formula & symmetry & system & theory & remark & result \\
\hline
U$_2$Cu$_2$As$_3$O & #129 & substitutional Si impurity at the As site (site 3 of 3), 8.33% Si & HSE06 & - & net spin moment of the cell 17.25 μB; largest spin moment on one atom 1.985 μB \\
α-gallium oxide & - & substitutional P impurity at the O site, 1 in 24 & r2SCAN & - & net spin moment of the cell 1 μB; largest spin moment on one atom 0.370 μB \\
HfZr$_2$CrN$_4$ & #119 & neutral vacancy on the Hf sublattice, 32-atom cell & HSE06 & doubtful & net spin moment of the cell 12.83 μB \\
L12 trinickel silicide & - & substitutional Pd impurity at the Si site, 1 in 8 & r2SCAN & doubtful: two programs disagree under PBEsol & net spin moment of the cell 3.947 μB \\
tricalcium tungstate & #148 & substitutional vanadium impurity at the W site (site 1 of 2), 1 in 4 & r2SCAN & - & net spin moment of the cell 1 μB; largest spin moment on one atom 0.151 μB \\
In$_3$Al$_5$P$_8$ & #160 & neutral Al self-interstitial, 48-atom cell & r2SCAN+D3(BJ) & doubtful & net spin moment of the cell 0.086 μB; largest spin moment on one atom 0.003 μB \\
BiGaO$_3$ & #14 & substitutional Zn impurity at the Ga site, 1 in 8 & r2SCAN+D3(BJ) & - & net spin moment of the cell 1 μB; largest spin moment on one atom 0.202 μB \\
SrPtO3 & Cmcm & neutral H interstitial, 30-atom cell & PBEsol & doubtful: the moment doesn't fit the electron count, so bands are partly filled on this k-mesh & net spin moment of the cell 0.744 μB; largest spin moment on one atom 0.180 μB \\
chalcopyrite magnesium silicon arsenide & - & substitutional Rh impurity at the Mg site, 1 in 16 & SCAN+rVV10 & - & net spin moment of the cell 0.996 μB; largest spin moment on one atom 0.442 μB \\
LaCuO3 & Ama2 & Hf substituting for La, 1 in 6 & PBEsol+U & - & net spin moment of the cell 1 μB; largest spin moment on one atom 0.342 μB \\
ScBi$_3$O$_6$ & #14 & substitutional Pb impurity at the Bi site (6-fold site), 1 in 12 & PBEsol & doubtful: the moment doesn't fit the electron count, so bands are partly filled on this k-mesh & net spin moment of the cell 0.832 μB; largest spin moment on one atom 0.146 μB \\
Nb2MoSi2 & P4/mbm & Cr substituting for Mo, 1 in 6 & PBEsol & doubtful & net spin moment of the cell 1.136 μB \\
Ni$_2$Mo$_3$O$_8$ & #186 & neutral vacancy on the O sublattice (next to 3 Mo), 26-atom cell & SOGGA11 & - & net spin moment of the cell 8 μB; largest spin moment on one atom 1.564 μB \\
ZrSnPtS$_6$ & #8 & neutral vacancy on the Zr sublattice, 36-atom cell & rVV10 & - & net spin moment of the cell 0.000 μB; largest spin moment on one atom 0.428 μB \\
RbLiCrO$_4$ & #159 & substitutional F impurity at the O site (5-fold site), 12.5% F & HSE06 & - & net spin moment of the cell 1 μB \\
Y2TiInN & P4/mmm & V substituting for Ti, 25% V & HSE06 & - & net spin moment of the cell 8.708 μB; largest spin moment on one atom 2.193 μB \\
ilmenite-type nickel titanate & - & substitutional Rh impurity at the Ti site, 1 in 8 & PBEsol & not the ground state & net spin moment of the cell 15 μB; largest spin moment on one atom 1.502 μB \\
MgCdZn$_2$Te$_4$ & #6 & substitutional As impurity at the Te site (next to 1 Cd, 2 Mg and 1 Zn), 12.5% As & WC & doubtful & net spin moment of the cell 0.079 μB; largest spin moment on one atom 0.025 μB \\
Ba$_2$SH$_2$ & #164 & substitutional As impurity at the S site, 1 in 6 & SCAN & - & net spin moment of the cell 1 μB; largest spin moment on one atom 0.341 μB \\
YSc2In3N6 & P4mm & neutral Sc vacancy (site 1 of 2), 48-atom cell & r2SCAN+D3(BJ)-ATM & doubtful: the moment doesn't fit the electron count, so bands are partly filled on this k-mesh & net spin moment of the cell 2.555 μB; largest spin moment on one atom 0.519 μB \\
CdZnSSe & #156 & substitutional Cl impurity at the S site (next to 4 Cd), 25% Cl & r2SCAN & doubtful & net spin moment of the cell 0.156 μB; largest spin moment on one atom 0.044 μB \\
Sr3PbTe4 & Pmmm & neutral H interstitial, 32-atom cell & PBEsol & - & net spin moment of the cell 1 μB; largest spin moment on one atom 0.297 μB \\
Ca2BiSbO6 & R-3 & W substituting for Sb, 1 in 4 & PBEsol & - & net spin moment of the cell 1 μB; largest spin moment on one atom 0.306 μB \\
andalusite (Al$_2$SiO$_5$) & - & substitutional In impurity at the Si site, 1 in 4 & PBEsol+SOC & - & net spin moment of the cell 1 μB; largest spin moment on one atom 0.422 μB; largest orbital moment on one atom, in size 0.001 μB \\